Relaxed structures from a DFT study of these cases:
- a 2-atom Ru cluster on hydroxylated monoclinic HfO2(-111), with 2.3 terminal OH and 2.3 bridging OH per nm²
- a single Ru adatom on hydroxylated monoclinic HfO2(-111), with 2.3 terminal OH and 2.3 bridging OH per nm²
- a 3-atom Ru cluster on hydroxylated monoclinic HfO2(-111), with 2.3 terminal OH and 2.3 bridging OH per nm²
- a 4-atom Ru cluster on hydroxylated monoclinic HfO2(-111), with 2.3 terminal OH and 2.3 bridging OH per nm²
- a 5-atom Ru cluster on hydroxylated monoclinic HfO2(-111), with 2.3 terminal OH and 2.3 bridging OH per nm²
- a 6-atom Ru cluster on hydroxylated monoclinic HfO2(-111), with 2.3 terminal OH and 2.3 bridging OH per nm²

They can include metastable forms and reference structures, such as a clean host or a free molecule. Learned potentials proposed many of the starting structures, and made any amorphous part.

A slab (H12Hf36O78Ru2, net moment 4 μB), relaxed in r2SCAN+rVV10 with the first 45 atoms held:
128
Lattice="11.8704 0 0 -4.9449 11.0328 0 0 0 29.8" pbc="T T F"
H 5.752 0.768 2.002
H 0.146 4.445 2.002
H 6.412 8.123 2.002
O 6.536 0.736 2.554
O 0.931 4.414 2.554
O 7.197 8.091 2.554
H 7.313 2.318 2.788
H 1.708 5.995 2.788
H -3.897 9.673 2.788
O 7.826 3.063 3.194
O 2.221 6.74 3.194
O -3.384 10.418 3.194
O 10.59 0.437 3.717
O 4.985 4.115 3.717
O -0.62 7.792 3.717
O 4.18 0.523 3.891
O -1.425 4.201 3.891
O 4.84 7.878 3.891
O 1.743 1.993 4.308
Hf 9.5 2.306 4.263
O 8.008 5.67 4.308
Hf 3.895 5.984 4.263
O 2.403 9.348 4.308
Hf -1.71 9.662 4.263
Hf 6.26 0.164 4.484
O 8.253 0.694 4.527
Hf 3.756 2.563 4.467
Hf 0.655 3.842 4.484
O 2.648 4.372 4.527
Hf -1.849 6.241 4.467
Hf 6.92 7.519 4.484
O -2.957 8.05 4.527
Hf 4.416 9.918 4.467
Hf 0.508 0.409 4.787
Hf 6.773 4.087 4.787
Hf 1.168 7.764 4.787
O 5.818 2.115 5.187
O 0.212 5.793 5.187
O 6.478 9.47 5.187
O -0.556 2.245 5.378
O 5.71 5.923 5.378
O 0.105 9.6 5.378
O 8.502 3.201 5.728
O 2.897 6.879 5.728
O -2.708 10.556 5.728
O 3.7 2.764 6.433
O -1.901 6.455 6.433
O 4.354 10.116 6.435
O 6.615 0.143 6.793
O 1.008 3.828 6.783
O 7.271 7.512 6.799
O 0.207 0.298 6.942
O 6.47 3.975 6.944
O 0.866 7.657 6.94
Hf 5.497 1.976 7.296
Hf -0.115 5.657 7.295
Hf 6.137 9.34 7.315
Hf -0.268 2.278 7.543
O 4.228 0.412 7.621
O -1.382 4.094 7.603
Hf 5.998 5.957 7.561
O 4.883 7.761 7.625
Hf 0.394 9.631 7.551
O 9.629 1.679 7.681
Hf 8.513 3.492 7.745
O 4.019 5.359 7.68
O -1.588 9.039 7.672
Hf -2.694 10.856 7.745
Hf 2.907 7.174 7.756
Hf 8.373 0.107 8
Hf 2.756 3.8 7.978
Hf -2.849 7.473 7.981
O 1.77 1.799 8.347
O 8.051 5.477 8.332
O 2.423 9.148 8.37
O 7.239 1.948 8.507
O 1.628 5.632 8.5
O -3.968 9.313 8.529
O 4.542 2.998 8.843
O -1.059 6.687 8.851
O 5.192 10.33 8.854
O -0.278 2.57 9.567
O 6.001 6.181 9.596
O 0.361 9.863 9.595
O 8.806 3.533 9.91
O 3.183 7.194 9.938
O -2.388 10.882 9.91
O 2.422 3.666 10.076
O -3.181 7.343 10.094
O 3.07 11.018 10.103
Hf 1.474 1.704 10.492
Hf 7.748 5.339 10.479
Hf 2.127 9.037 10.524
O 5.582 1.381 10.736
O -0.015 5.088 10.73
O 6.268 8.709 10.74
Hf 7.571 1.935 10.804
Hf 4.486 3.203 10.805
Hf 1.969 5.607 10.806
Hf -1.119 6.899 10.815
Hf -3.61 9.31 10.75
O 0.246 0.123 10.887
Hf 5.134 10.68 10.866
Hf -1.258 3.493 11.033
O 6.5 3.751 10.974
O 0.886 7.461 11.019
Hf 4.97 7.08 11.094
Hf -0.6 10.823 11.051
O 9.648 1.624 11.409
O 4.038 5.215 11.42
O -1.622 8.935 11.448
O 3.255 1.662 11.574
O -2.336 5.347 11.572
O 3.908 8.996 11.601
O 0.416 2.719 12.085
O 6.715 6.236 12.092
O 1.067 10.064 12.109
H 0.929 3.46 12.503
H 1.589 10.812 12.513
O 7.304 1.31 12.722
O 1.677 5.021 12.73
H 7.179 6.796 12.725
Ru 5.735 9.044 12.832
O 7.805 8.976 12.833
H 8.092 1.223 13.267
H 2.455 4.997 13.294
H -3.498 9.174 13.582
Ru 4.813 9.581 14.811

A slab (H12Hf36O78Ru2, net moment 4 μB), relaxed in r2SCAN+rVV10 with the first 45 atoms held:
128
Lattice="11.8704 0 0 -4.9449 11.0328 0 0 0 29.8" pbc="T T F"
H 5.752 0.768 2.002
H 0.146 4.445 2.002
H 6.412 8.123 2.002
O 6.536 0.736 2.554
O 0.931 4.414 2.554
O 7.197 8.091 2.554
H 7.313 2.318 2.788
H 1.708 5.995 2.788
H -3.897 9.673 2.788
O 7.826 3.063 3.194
O 2.221 6.74 3.194
O -3.384 10.418 3.194
O 10.59 0.437 3.717
O 4.985 4.115 3.717
O -0.62 7.792 3.717
O 4.18 0.523 3.891
O -1.425 4.201 3.891
O 4.84 7.878 3.891
O 1.743 1.993 4.308
Hf 9.5 2.306 4.263
O 8.008 5.67 4.308
Hf 3.895 5.984 4.263
O 2.403 9.348 4.308
Hf -1.71 9.662 4.263
Hf 6.26 0.164 4.484
O 8.253 0.694 4.527
Hf 3.756 2.563 4.467
Hf 0.655 3.842 4.484
O 2.648 4.372 4.527
Hf -1.849 6.241 4.467
Hf 6.92 7.519 4.484
O -2.957 8.05 4.527
Hf 4.416 9.918 4.467
Hf 0.508 0.409 4.787
Hf 6.773 4.087 4.787
Hf 1.168 7.764 4.787
O 5.818 2.115 5.187
O 0.212 5.793 5.187
O 6.478 9.47 5.187
O -0.556 2.245 5.378
O 5.71 5.923 5.378
O 0.105 9.6 5.378
O 8.502 3.201 5.728
O 2.897 6.879 5.728
O -2.708 10.556 5.728
O 3.705 2.779 6.433
O -1.912 6.438 6.434
O 4.361 10.119 6.433
O 6.614 0.151 6.783
O 1.006 3.834 6.799
O 7.276 7.498 6.793
O 0.205 0.298 6.943
O 6.472 3.98 6.939
O 0.868 7.653 6.942
Hf 5.491 1.979 7.295
Hf -0.129 5.663 7.316
Hf 6.157 9.33 7.296
Hf 0.392 9.634 7.543
O 4.223 0.416 7.601
Hf -0.268 2.279 7.56
O -1.382 4.082 7.624
Hf 5.999 5.954 7.551
O 4.889 7.767 7.623
O 9.624 1.682 7.679
O 4.017 5.362 7.673
Hf 2.911 7.179 7.745
O -1.581 9.034 7.685
Hf -2.697 10.847 7.745
Hf 8.512 3.497 7.755
Hf 8.361 0.123 7.976
Hf 2.756 3.795 7.98
Hf -2.836 7.461 8
O 1.787 1.8 8.331
O 2.431 9.154 8.347
O 8.028 5.471 8.37
O 7.232 1.955 8.501
O 1.638 5.636 8.528
O -3.971 9.304 8.508
O 5.202 10.355 8.841
O 4.546 3.009 8.851
O -1.074 6.652 8.853
O -0.265 2.497 9.594
O 5.965 6.179 9.596
O 0.383 9.929 9.566
O 8.789 3.519 9.937
O 3.217 7.203 9.911
O -2.404 10.889 9.909
O 2.424 3.667 10.092
O -3.197 7.339 10.105
O 3.082 11.022 10.075
Hf 1.483 1.661 10.478
Hf 7.733 5.361 10.524
Hf 2.136 9.061 10.491
O 5.591 1.413 10.735
O 0.003 5.024 10.726
Hf 1.991 5.632 10.75
O 6.241 8.733 10.734
Hf 7.574 1.931 10.805
Hf 4.486 3.223 10.815
Hf -3.639 9.29 10.803
Hf 5.147 10.558 10.802
Hf -1.129 7.008 10.868
O 0.906 7.48 10.879
O 0.235 0.072 10.976
O 6.491 3.785 11.02
Hf 5.004 7.144 11.049
Hf -0.598 10.85 11.032
Hf -1.295 3.4 11.091
O 9.643 1.536 11.421
O -1.563 8.984 11.409
O 3.98 5.257 11.453
O 3.269 1.671 11.572
O -2.361 5.314 11.614
O 3.917 9.018 11.574
O 0.449 2.555 12.092
O 6.673 6.388 12.11
O 1.077 10.074 12.085
H 7.192 7.146 12.504
H 1.59 10.816 12.502
O 7.285 1.345 12.731
H 0.91 3.112 12.73
O 7.957 8.661 12.72
O 1.526 5.319 12.837
Ru -0.546 5.377 12.81
H 8.07 1.317 13.285
H -3.134 8.553 13.274
H 2.103 5.512 13.579
Ru -1.614 5.979 14.709

A slab (H12Hf36O78Ru2, net moment 2 μB), relaxed in r2SCAN+rVV10 with the first 45 atoms held:
128
Lattice="11.8704 0 0 -4.9449 11.0328 0 0 0 29.8" pbc="T T F"
H 5.752 0.768 2.002
H 0.146 4.445 2.002
H 6.412 8.123 2.002
O 6.536 0.736 2.554
O 0.931 4.414 2.554
O 7.197 8.091 2.554
H 7.313 2.318 2.788
H 1.708 5.995 2.788
H -3.897 9.673 2.788
O 7.826 3.063 3.194
O 2.221 6.74 3.194
O -3.384 10.418 3.194
O 10.59 0.437 3.717
O 4.985 4.115 3.717
O -0.62 7.792 3.717
O 4.18 0.523 3.891
O -1.425 4.201 3.891
O 4.84 7.878 3.891
O 1.743 1.993 4.308
Hf 9.5 2.306 4.263
O 8.008 5.67 4.308
Hf 3.895 5.984 4.263
O 2.403 9.348 4.308
Hf -1.71 9.662 4.263
Hf 6.26 0.164 4.484
O 8.253 0.694 4.527
Hf 3.756 2.563 4.467
Hf 0.655 3.842 4.484
O 2.648 4.372 4.527
Hf -1.849 6.241 4.467
Hf 6.92 7.519 4.484
O -2.957 8.05 4.527
Hf 4.416 9.918 4.467
Hf 0.508 0.409 4.787
Hf 6.773 4.087 4.787
Hf 1.168 7.764 4.787
O 5.818 2.115 5.187
O 0.212 5.793 5.187
O 6.478 9.47 5.187
O -0.556 2.245 5.378
O 5.71 5.923 5.378
O 0.105 9.6 5.378
O 8.502 3.201 5.728
O 2.897 6.879 5.728
O -2.708 10.556 5.728
O 3.702 2.772 6.427
O -1.915 6.443 6.429
O 4.373 10.132 6.439
O 6.617 0.151 6.8
O 1.007 3.826 6.781
O 7.28 7.514 6.8
O 0.209 0.289 6.948
O 6.463 3.977 6.933
O 0.865 7.665 6.95
Hf 5.497 1.983 7.291
Hf -0.123 5.659 7.303
Hf 6.153 9.331 7.29
Hf -0.266 2.276 7.543
Hf 5.995 5.963 7.538
O 4.221 0.418 7.592
O -1.382 4.073 7.592
O 4.881 7.773 7.595
Hf 0.389 9.643 7.599
O 9.632 1.667 7.69
Hf 8.516 3.488 7.748
O 4.021 5.37 7.685
O -1.589 9.036 7.715
Hf -2.678 10.863 7.75
Hf 2.899 7.183 7.753
Hf 8.36 0.116 7.992
Hf 2.751 3.809 7.962
Hf -2.821 7.439 8.004
O 1.771 1.806 8.338
O 8.011 5.457 8.345
O 2.44 9.164 8.354
O 7.236 1.958 8.505
O 1.622 5.641 8.501
O -3.966 9.302 8.544
O 4.538 3.003 8.83
O -1.091 6.61 8.84
O 5.22 10.31 8.88
O -0.281 2.525 9.581
O 5.991 6.277 9.579
O 0.385 9.933 9.617
O 8.832 3.532 9.909
O 3.203 7.208 9.917
O -2.379 10.944 9.939
O 2.41 3.697 10.047
O 8.048 0.012 10.09
O -3.182 7.286 10.111
Hf 1.484 1.708 10.494
Hf 7.717 5.35 10.487
Hf 2.112 9.075 10.498
Hf -3.615 9.312 10.687
O 5.596 1.448 10.795
Hf 7.59 1.945 10.814
Hf 4.488 3.271 10.781
O -0.055 5.056 10.793
Hf 1.973 5.611 10.793
Hf 5.162 10.575 10.834
O 6.495 3.794 10.931
Hf -1.05 6.898 10.889
O 0.264 0.097 10.995
O 0.92 7.457 10.981
O 6.323 8.761 10.952
Hf -1.259 3.415 11.07
Hf 4.99 7.161 11.05
O -1.498 8.942 11.23
Hf -0.612 10.947 11.202
O 9.677 1.55 11.433
O 4.046 5.281 11.406
O 3.254 1.805 11.557
O 3.935 9.027 11.553
O 9.349 5.113 11.791
O 0.434 2.693 12.113
O 6.628 6.315 12.123
O 1.158 10.088 12.083
H 0.949 3.457 12.497
H 7.227 6.912 12.617
H 1.649 10.787 12.568
O 1.712 4.978 12.711
O 7.332 1.448 12.759
Ru -2.345 8.702 13.063
O -1.482 10.644 13.125
Ru -2.116 6.505 13.225
H 8.128 1.433 13.297
H 2.505 4.943 13.252
H 3.089 0.36 13.597

A slab (H12Hf36O78Ru2, net moment 2 μB), relaxed in PBEsol with the first 45 atoms held:
128
Lattice="11.8704 0 0 -4.9449 11.0328 0 0 0 29.8" pbc="T T F"
H 5.752 0.768 2.002
H 0.146 4.445 2.002
H 6.412 8.123 2.002
O 6.536 0.736 2.554
O 0.931 4.414 2.554
O 7.197 8.091 2.554
H 7.313 2.318 2.788
H 1.708 5.995 2.788
H -3.897 9.673 2.788
O 7.826 3.063 3.194
O 2.221 6.74 3.194
O -3.384 10.418 3.194
O 10.59 0.437 3.717
O 4.985 4.115 3.717
O -0.62 7.792 3.717
O 4.18 0.523 3.891
O -1.425 4.201 3.891
O 4.84 7.878 3.891
O 1.743 1.993 4.308
Hf 9.5 2.306 4.263
O 8.008 5.67 4.308
Hf 3.895 5.984 4.263
O 2.403 9.348 4.308
Hf -1.71 9.662 4.263
Hf 6.26 0.164 4.484
O 8.253 0.694 4.527
Hf 3.756 2.563 4.467
Hf 0.655 3.842 4.484
O 2.648 4.372 4.527
Hf -1.849 6.241 4.467
Hf 6.92 7.519 4.484
O -2.957 8.05 4.527
Hf 4.416 9.918 4.467
Hf 0.508 0.409 4.787
Hf 6.773 4.087 4.787
Hf 1.168 7.764 4.787
O 5.818 2.115 5.187
O 0.212 5.793 5.187
O 6.478 9.47 5.187
O -0.556 2.245 5.378
O 5.71 5.923 5.378
O 0.105 9.6 5.378
O 8.502 3.201 5.728
O 2.897 6.879 5.728
O -2.708 10.556 5.728
O 3.71 2.779 6.431
O -1.911 6.437 6.431
O 4.356 10.127 6.435
O 6.62 0.164 6.8
O 1.004 3.825 6.792
O 7.268 7.506 6.782
O 0.204 0.299 6.939
O 6.473 3.976 6.94
O 0.87 7.657 6.934
Hf 5.494 1.98 7.289
Hf -0.118 5.651 7.288
Hf 6.148 9.328 7.285
Hf 6.001 5.957 7.547
Hf 0.395 9.64 7.539
O 4.223 0.415 7.592
Hf -0.271 2.275 7.58
O -1.376 4.088 7.622
O 4.879 7.763 7.615
O 9.613 1.687 7.686
O 4.022 5.355 7.695
O -1.579 9.043 7.683
Hf -2.704 10.854 7.747
Hf 8.515 3.511 7.761
Hf 2.901 7.165 7.752
Hf 8.365 0.127 7.999
Hf 2.746 3.795 7.982
Hf -2.849 7.482 7.975
O 1.779 1.8 8.34
O 8.018 5.484 8.36
O 2.424 9.147 8.354
O 7.238 1.976 8.546
O 1.618 5.626 8.506
O -3.977 9.309 8.496
O 4.531 2.964 8.847
O -1.049 6.693 8.832
O 5.203 10.343 8.837
O -0.312 2.426 9.61
O 5.984 6.217 9.584
O 0.391 9.943 9.571
O 8.855 3.586 9.933
O 3.179 7.19 9.922
O -2.399 10.868 9.91
O 2.408 3.668 10.07
O -3.164 7.355 10.05
O 3.084 11.022 10.09
Hf 1.445 1.661 10.495
Hf 7.703 5.376 10.537
Hf 2.141 9.043 10.489
O 6.261 8.716 10.743
Hf 7.612 1.988 10.788
Hf 4.461 3.218 10.795
O -0.077 5.128 10.813
Hf 1.953 5.602 10.801
Hf -1.096 6.967 10.792
Hf -3.618 9.279 10.794
Hf 5.162 10.503 10.803
O 5.625 1.428 10.876
O 6.468 3.794 10.935
O 0.249 0.051 11.026
Hf 4.989 7.126 11.047
O 0.9 7.48 10.984
Hf -0.598 10.843 11.036
Hf -1.251 3.471 11.153
O 4.033 5.24 11.409
O -1.544 8.965 11.435
O 9.645 1.409 11.495
O 3.268 1.656 11.546
O 3.92 8.992 11.565
O -2.442 5.626 11.733
O 0.527 2.701 12.055
O 6.647 6.401 12.11
O 1.09 10.053 12.1
H 1.003 3.478 12.499
H 7.197 7.189 12.48
H 1.663 10.756 12.504
O 1.71 4.986 12.724
O 7.965 8.575 12.696
O 7.437 1.369 12.865
Ru 9.068 2.699 13.086
H 2.534 4.944 13.236
H -3.094 8.508 13.227
H 6.666 1.698 13.357
Ru 9.673 4.731 13.493

A slab (H12Hf36O78Ru2, net moment 2 μB), relaxed in rev-vdW-DF2 with the first 45 atoms held:
128
Lattice="11.8704 0 0 -4.9449 11.0328 0 0 0 29.8" pbc="T T F"
H 5.752 0.768 2.002
H 0.146 4.445 2.002
H 6.412 8.123 2.002
O 6.536 0.736 2.554
O 0.931 4.414 2.554
O 7.197 8.091 2.554
H 7.313 2.318 2.788
H 1.708 5.995 2.788
H -3.897 9.673 2.788
O 7.826 3.063 3.194
O 2.221 6.74 3.194
O -3.384 10.418 3.194
O 10.59 0.437 3.717
O 4.985 4.115 3.717
O -0.62 7.792 3.717
O 4.18 0.523 3.891
O -1.425 4.201 3.891
O 4.84 7.878 3.891
O 1.743 1.993 4.308
Hf 9.5 2.306 4.263
O 8.008 5.67 4.308
Hf 3.895 5.984 4.263
O 2.403 9.348 4.308
Hf -1.71 9.662 4.263
Hf 6.26 0.164 4.484
O 8.253 0.694 4.527
Hf 3.756 2.563 4.467
Hf 0.655 3.842 4.484
O 2.648 4.372 4.527
Hf -1.849 6.241 4.467
Hf 6.92 7.519 4.484
O -2.957 8.05 4.527
Hf 4.416 9.918 4.467
Hf 0.508 0.409 4.787
Hf 6.773 4.087 4.787
Hf 1.168 7.764 4.787
O 5.818 2.115 5.187
O 0.212 5.793 5.187
O 6.478 9.47 5.187
O -0.556 2.245 5.378
O 5.71 5.923 5.378
O 0.105 9.6 5.378
O 8.502 3.201 5.728
O 2.897 6.879 5.728
O -2.708 10.556 5.728
O 3.704 2.774 6.448
O -1.916 6.432 6.446
O 4.351 10.12 6.45
O 6.623 0.162 6.816
O 1.007 3.82 6.808
O 7.272 7.501 6.797
O 0.201 0.295 6.957
O 6.469 3.97 6.959
O 0.866 7.652 6.953
Hf 5.494 1.982 7.311
Hf -0.116 5.652 7.309
Hf 6.149 9.329 7.306
O 4.223 0.412 7.628
Hf -0.273 2.27 7.609
Hf 5.999 5.952 7.573
O 4.88 7.761 7.65
Hf 0.393 9.635 7.566
O 9.611 1.677 7.693
O -1.376 4.084 7.657
O 4.019 5.345 7.706
O -1.582 9.034 7.693
Hf 8.514 3.502 7.779
Hf 2.899 7.156 7.771
Hf -2.706 10.846 7.766
Hf 8.361 0.114 8.029
Hf 2.743 3.783 8.017
Hf -2.853 7.471 8.007
O 1.778 1.794 8.376
O 8.021 5.476 8.391
O 2.427 9.14 8.385
O 1.615 5.619 8.542
O -3.982 9.303 8.531
O 7.235 1.967 8.583
O 4.535 2.961 8.892
O -1.045 6.69 8.873
O 5.207 10.338 8.88
O 5.975 6.194 9.627
O 0.384 9.92 9.614
O -0.323 2.411 9.657
O 8.854 3.574 9.975
O 3.185 7.179 9.961
O -2.397 10.86 9.951
O 2.404 3.653 10.127
O -3.173 7.344 10.1
O 3.08 11.006 10.14
Hf 1.447 1.649 10.545
Hf 2.142 9.03 10.537
Hf 7.708 5.362 10.578
Hf -1.097 6.951 10.846
O 6.261 8.693 10.783
O 5.626 1.405 10.915
Hf 7.613 1.971 10.853
Hf 4.464 3.204 10.856
O -0.074 5.101 10.86
Hf 1.952 5.588 10.876
Hf -3.62 9.265 10.867
Hf 5.162 10.493 10.859
O 6.474 3.78 11.014
O 0.9 7.466 11.041
O 0.247 0.042 11.089
Hf 4.982 7.111 11.107
Hf -0.603 10.825 11.097
Hf -1.262 3.458 11.214
O 9.643 1.402 11.547
O 4.035 5.222 11.478
O -1.545 8.946 11.5
O 3.264 1.639 11.627
O 3.913 8.977 11.645
O -2.437 5.592 11.787
O 0.513 2.667 12.134
O 6.644 6.37 12.185
O 1.085 10.026 12.173
H 0.984 3.406 12.613
H 7.179 7.131 12.582
H 1.659 10.699 12.61
O 1.701 5.048 12.824
O 7.957 8.625 12.794
O 7.421 1.391 12.945
Ru 9.078 2.705 13.193
H 6.648 1.713 13.44
H 2.5 5.035 13.374
H -3.123 8.591 13.357
Ru 9.636 4.754 13.616

A slab (H12Hf36O78Ru2, net moment 4 μB), relaxed in PBEsol with the first 45 atoms held:
128
Lattice="11.8704 0 0 -4.9449 11.0328 0 0 0 29.8" pbc="T T F"
H 5.752 0.768 2.002
H 0.146 4.445 2.002
H 6.412 8.123 2.002
O 6.536 0.736 2.554
O 0.931 4.414 2.554
O 7.197 8.091 2.554
H 7.313 2.318 2.788
H 1.708 5.995 2.788
H -3.897 9.673 2.788
O 7.826 3.063 3.194
O 2.221 6.74 3.194
O -3.384 10.418 3.194
O 10.59 0.437 3.717
O 4.985 4.115 3.717
O -0.62 7.792 3.717
O 4.18 0.523 3.891
O -1.425 4.201 3.891
O 4.84 7.878 3.891
O 1.743 1.993 4.308
Hf 9.5 2.306 4.263
O 8.008 5.67 4.308
Hf 3.895 5.984 4.263
O 2.403 9.348 4.308
Hf -1.71 9.662 4.263
Hf 6.26 0.164 4.484
O 8.253 0.694 4.527
Hf 3.756 2.563 4.467
Hf 0.655 3.842 4.484
O 2.648 4.372 4.527
Hf -1.849 6.241 4.467
Hf 6.92 7.519 4.484
O -2.957 8.05 4.527
Hf 4.416 9.918 4.467
Hf 0.508 0.409 4.787
Hf 6.773 4.087 4.787
Hf 1.168 7.764 4.787
O 5.818 2.115 5.187
O 0.212 5.793 5.187
O 6.478 9.47 5.187
O -0.556 2.245 5.378
O 5.71 5.923 5.378
O 0.105 9.6 5.378
O 8.502 3.201 5.728
O 2.897 6.879 5.728
O -2.708 10.556 5.728
O 3.702 2.769 6.432
O -1.898 6.463 6.432
O 4.356 10.121 6.433
O 6.616 0.147 6.792
O 1.009 3.834 6.783
O 7.272 7.515 6.8
O 0.21 0.3 6.939
O 6.474 3.977 6.941
O 0.87 7.659 6.937
Hf 5.496 1.973 7.289
Hf -0.117 5.655 7.288
Hf 6.136 9.337 7.307
Hf -0.264 2.284 7.54
Hf 0.398 9.636 7.55
O 4.226 0.413 7.612
O -1.386 4.095 7.589
Hf 6.002 5.962 7.56
O 4.88 7.761 7.616
O 9.631 1.683 7.691
Hf 8.509 3.493 7.746
O 4.021 5.365 7.688
O -1.585 9.043 7.683
Hf -2.698 10.858 7.746
Hf 2.902 7.178 7.757
Hf 8.375 0.112 8
Hf 2.759 3.807 7.978
Hf -2.847 7.479 7.986
O 1.765 1.803 8.346
O 8.05 5.48 8.334
O 2.417 9.152 8.372
O 7.238 1.948 8.509
O 1.626 5.635 8.504
O -3.968 9.315 8.527
O 4.543 2.996 8.837
O -1.061 6.684 8.848
O 5.193 10.328 8.847
O -0.278 2.59 9.561
O 6.003 6.189 9.592
O 0.363 9.873 9.593
O 8.803 3.535 9.911
O 3.18 7.205 9.939
O -2.391 10.889 9.911
O 2.428 3.673 10.067
O -3.181 7.351 10.093
O 3.074 11.021 10.096
Hf 1.471 1.715 10.491
Hf 7.746 5.341 10.48
Hf 2.124 9.047 10.533
O 5.585 1.392 10.746
O -0.013 5.101 10.741
O 6.268 8.716 10.735
Hf -3.607 9.322 10.746
Hf 7.575 1.94 10.795
Hf 4.484 3.205 10.796
Hf 1.971 5.616 10.794
Hf -1.123 6.902 10.809
O 0.242 0.131 10.882
Hf 5.133 10.684 10.855
Hf -1.252 3.497 11.037
O 6.501 3.754 10.988
O 0.885 7.465 11.026
Hf 4.969 7.083 11.091
Hf -0.595 10.826 11.052
O 9.645 1.628 11.411
O 4.034 5.221 11.422
O -1.627 8.943 11.45
O 3.259 1.67 11.563
O -2.333 5.353 11.561
O 3.915 9.002 11.617
O 0.425 2.738 12.073
O 6.717 6.249 12.09
O 1.071 10.086 12.098
H 0.955 3.525 12.467
H 1.611 10.881 12.479
O 7.305 1.227 12.696
O 1.679 4.945 12.704
H 7.176 6.888 12.674
O 7.787 8.972 12.83
Ru 5.734 9.053 12.814
H 8.112 1.094 13.224
H 2.486 4.889 13.243
H -3.526 9.184 13.597
Ru 4.863 9.608 14.796

A slab (H12Hf36O78Ru2, net moment 4 μB), relaxed in rev-vdW-DF2 with the first 45 atoms held:
128
Lattice="11.8704 0 0 -4.9449 11.0328 0 0 0 29.8" pbc="T T F"
H 5.752 0.768 2.002
H 0.146 4.445 2.002
H 6.412 8.123 2.002
O 6.536 0.736 2.554
O 0.931 4.414 2.554
O 7.197 8.091 2.554
H 7.313 2.318 2.788
H 1.708 5.995 2.788
H -3.897 9.673 2.788
O 7.826 3.063 3.194
O 2.221 6.74 3.194
O -3.384 10.418 3.194
O 10.59 0.437 3.717
O 4.985 4.115 3.717
O -0.62 7.792 3.717
O 4.18 0.523 3.891
O -1.425 4.201 3.891
O 4.84 7.878 3.891
O 1.743 1.993 4.308
Hf 9.5 2.306 4.263
O 8.008 5.67 4.308
Hf 3.895 5.984 4.263
O 2.403 9.348 4.308
Hf -1.71 9.662 4.263
Hf 6.26 0.164 4.484
O 8.253 0.694 4.527
Hf 3.756 2.563 4.467
Hf 0.655 3.842 4.484
O 2.648 4.372 4.527
Hf -1.849 6.241 4.467
Hf 6.92 7.519 4.484
O -2.957 8.05 4.527
Hf 4.416 9.918 4.467
Hf 0.508 0.409 4.787
Hf 6.773 4.087 4.787
Hf 1.168 7.764 4.787
O 5.818 2.115 5.187
O 0.212 5.793 5.187
O 6.478 9.47 5.187
O -0.556 2.245 5.378
O 5.71 5.923 5.378
O 0.105 9.6 5.378
O 8.502 3.201 5.728
O 2.897 6.879 5.728
O -2.708 10.556 5.728
O 3.696 2.765 6.447
O -1.905 6.457 6.447
O 4.35 10.117 6.449
O 6.619 0.142 6.809
O 1.013 3.828 6.798
O 7.276 7.512 6.816
O 0.208 0.294 6.959
O 6.47 3.972 6.96
O 0.866 7.654 6.956
Hf 5.497 1.974 7.311
Hf -0.115 5.656 7.31
Hf 6.137 9.339 7.329
O 4.225 0.41 7.643
Hf -0.266 2.278 7.568
O -1.386 4.091 7.622
Hf 6 5.957 7.588
O 4.879 7.758 7.644
Hf 0.396 9.631 7.578
O 9.629 1.672 7.702
O 4.02 5.354 7.699
O -1.589 9.034 7.691
Hf 8.507 3.484 7.765
Hf 2.901 7.167 7.775
Hf -2.7 10.849 7.764
Hf 8.372 0.1 8.034
Hf 2.755 3.794 8.011
Hf -2.85 7.467 8.015
O 1.77 1.795 8.38
O 8.051 5.473 8.366
O 2.421 9.144 8.405
O 7.234 1.94 8.545
O 1.623 5.626 8.537
O -3.974 9.306 8.568
O 4.547 2.991 8.881
O -1.056 6.679 8.89
O 5.195 10.318 8.892
O -0.284 2.566 9.606
O 5.994 6.176 9.636
O 0.353 9.853 9.637
O 8.809 3.523 9.949
O -2.384 10.874 9.949
O 3.187 7.188 9.977
O 2.423 3.661 10.123
O -3.183 7.338 10.142
O 3.07 11.008 10.154
Hf 1.475 1.698 10.539
Hf 7.747 5.331 10.527
Hf 2.128 9.028 10.577
O 5.585 1.37 10.789
O -0.013 5.078 10.782
O 6.263 8.703 10.802
Hf -3.611 9.306 10.81
O 0.244 0.118 10.938
Hf 7.574 1.928 10.866
Hf 4.485 3.192 10.855
Hf 1.971 5.602 10.869
Hf -1.121 6.888 10.867
Hf 5.134 10.665 10.917
O 6.499 3.745 11.034
Hf -1.259 3.48 11.096
O 0.885 7.455 11.085
Hf -0.601 10.809 11.116
Hf 4.968 7.071 11.159
O 9.647 1.612 11.482
O 4.037 5.206 11.495
O -1.626 8.926 11.522
O 3.254 1.651 11.642
O -2.338 5.337 11.64
O 3.899 8.976 11.688
O 0.42 2.706 12.15
O 6.721 6.226 12.158
O 1.071 10.055 12.177
H 0.937 3.46 12.575
H 1.596 10.816 12.587
O 7.296 1.302 12.797
O 1.669 5.006 12.803
H 7.192 6.806 12.785
Ru 5.721 9.047 12.92
O 7.798 8.982 12.909
H 8.089 1.223 13.354
H 2.451 4.981 13.377
H -3.498 9.172 13.668
Ru 4.816 9.583 14.915
